Computed values

* H_i near the a-HfO<sub>2</sub>/1L-WSe<sub>2</sub> interface, interface 2, 0.4 Å deep in monolayer WSe<sub>2</sub>, binds 1 O when in charge state +1 and 1 Hf when in charge state -1: HSE06+D3(BJ) (remark: one site in one model; one charge is only metastable; its depth differs with its charge; this method missed its lab check) transition level above valence band of monolayer WSe2 (+1/0) 3.46 eV, transition level below conduction band of monolayer WSe2 (+1/0) -1.71 eV, transition level above valence band of amorphous HfO2 (+1/0) 5.75 eV, transition level below conduction band of amorphous HfO2 (+1/0) -0.19 eV, transition level above valence band of monolayer WSe2 (+1/-1) 2.10 eV, transition level below conduction band of monolayer WSe2 (+1/-1) -0.35 eV
* O vacancy near the interface of amorphous Al<sub>2</sub>O<sub>3</sub> on one-layer WSe<sub>2</sub>, within a-Al<sub>2</sub>O<sub>3</sub>, 1.7 Å beyond interface 1, first shell of 3 Al: TASK (remark: one site in one model; a metastable level in HSE06; the same calculation in HSE06 missed its lab check) transition level above valence band of monolayer WSe2 (+1/0) 0.39 eV